DFT results

Task: estimate the DFT (PBEsol) result for GaAlN2 (P3m1) (P3m1 order with 38% unlike pairs).
Answer: ΔE relative to the P3m1 ordered structure (25% unlike pairs) 0.817 meV/atom

Task: estimate the PBEsol+D3(BJ) result for InGaN₂ (#156) (P3m1 ordering, 12% unlike pairs) (remark: doubtful: it includes the strain energy of another functional's geometry).
Answer: ΔE relative to the P3m1 ordered structure (25% unlike pairs) -0.172 meV/atom